DFT results

Si40C44H60 model of a-SiC:H at 42 at% H, reaction Si-H + HBr → Si-Br + H2 of one molecule with one Si-H bond, at one 1.48 Å bond picked as typical, with the attacked Si bonded to 1 H and 3 C, and the leaving H to 1 Si by r2SCAN+rVV10 (remark: this method missed its lab check on reaction energies; the glass is a bond-switching model) → reaction Gibbs energy including by-product desorption to the gas phase at 25 °C and 1 bar of each gas -0.31 eV, reaction Gibbs energy including by-product desorption to the gas phase at 400 °C and 1 bar of each gas -0.20 eV, reaction Gibbs energy including by-product desorption to the gas phase at 900 °C and 1 bar of each gas -0.09 eV
amorphous Si40O40N18C10H14 cell representing SiOCN with 11 at.% H, reaction Si-O + CH3OH → Si-OCH3 + H-O of one molecule with one Si-O bond, at one 1.6 Å bond picked as typical, with the attacked Si bonded to 3 O and 1 C, and the leaving O to 2 Si at an angle of 120° to the bond by r2SCAN+rVV10 (remark: this method missed its lab check on reaction energies; the glass is a bond-switching model; other bonds change too; the attacked bond doesn't fully break) → reaction free energy ΔG (T = 25 °C, p = 1 bar for each gas) 2.34 eV, reaction free energy ΔG (T = 400 °C, p = 1 bar for each gas) 3.07 eV, reaction free energy ΔG (T = 900 °C, p = 1 bar for each gas) 3.99 eV